{"formula": "Al3Sc", "sg": "Pm-3m", "case": "randomly placed W atoms on Al sites, 2.9 defects per 100 lattice sites, i.e. 4% of the Al sublattice", "xc": "DFT-PBEsol", "volumetric mass density [g/cm^3]": 3.53, "ΔV/V_0 vs. the defect-free crystal with equal site count (uncertainty ≥ 0.5 percentage points) [%]": -0.1}
{"formula": "solid Nd(ptac)3(bipy)", "case": "molecular crystal, space group P-1, Z = 2 in the primitive cell", "xc": "rev-vdW-DF2", "dens. [g/cm^3]": 1.576}